DFT results

Cs5CuSb2 (space group R-3m), neutral Sb vacancy, 32-atom cell, from the pure elements by optPBE-vdW (remark: doubtful: it includes the strain energy of another functional's geometry) -> formation energy 3.36 eV
Fe5AgPt3Ni (space group Pmm2) by PBEsol -> E_form -0.04 eV per atom
IrSn2, thin (311)-oriented layer, ≈8 Å thick, Sn → Ga substitution at the outermost Sn sites by PBEsol -> average DOS within approximately ±0.2 eV of the Fermi level 0.592 states/eV per atom
(100) Zr2Zn3 surface (space group Fdd2), 6.9 Å thick film by HSE06 -> calculated electronic band gap 0.00 eV
Ta2Si (space group Pnma) by r²SCAN+SOC -> average DOS within approximately ±0.4 eV of the Fermi level 0.315 states/eV per atom
GaAlSeS (space group P3m1), 2D slab, 2-layer by HSE06+D3 -> nearest-neighbor distance averaged over all atoms 2.385 Å, thickness between the outermost atoms 12.85 Å, average spacing between adjacent layers 8.164 Å
SrIn2SnO6 (space group R3), Ba substituting for Sr, 1 in 4 by r²SCAN -> substitution energy 0.61 eV
Au3In2Bi2 (space group C2/m), (001) surface, 11.5 Å film by optB88-vdW -> average DOS within approximately ±0.2 eV of the Fermi level 0.341 states/eV per atom
ZnGa2S4 (space group P-42m), As_S defect, 1 of 16 replaced by r²SCAN+rVV10 -> M_tot per cell 1 μB, maximum local spin moment 0.400 μB
MnAu5Al (space group P4/mmm) by PBEsol+DMFT -> maximum long-time d-shell magnetic moment in the paramagnetic phase 3.964 μB, max. instantaneous d moment 4.029 μB
(0001) NbNi3 surface (space group R-3m), 19.2 Å thick film by HSE06 -> average DOS within approximately ±0.2 eV of the Fermi level 0.272 states/eV per atom
Ba3Sc2TaO9 (space group P-3m1), V_Ba^× defect (site 2 of 2), 30-atom simulation cell by WC -> average DOS within approximately ±0.4 eV of the Fermi level 0.708 states/eV per atom
(010) Y2Rh2Zn surface (space group C2/c), 8.0 Å thick film by PBEsol -> average DOS within approximately ±0.2 eV of the Fermi level 0.598 states/eV per atom
Nb2Ni2GeSi (space group Pmc21), (110) surface, 9.8 Å film by HSE06 -> calculated electronic band gap 0.00 eV
(100) ScZr2Co surface (space group Pnma), 12.3 Å thick film by LDA -> work function φ 3.72 eV
(010) Sn2GeSi surface (space group Pm), 10.6-Å-thick slab passivated with hydrogen by HSE06 -> conduction band minimum below the vacuum level 3.37 eV